Simulation summary

At the Boltzmann equation in r²SCAN, with Mg's mass set to 65.4 level, Mg$_{2}$VN$_{3}$ (Cmc2$_{1}$) (temperature: 300, grain: 20, mass of: Mg, mass: 65.4) shows a κ$_{l}$,avg (T = 300 K, grain size 20 nm, BTE/r2SCAN, mass of one species altered) of 5.15 W/m-K.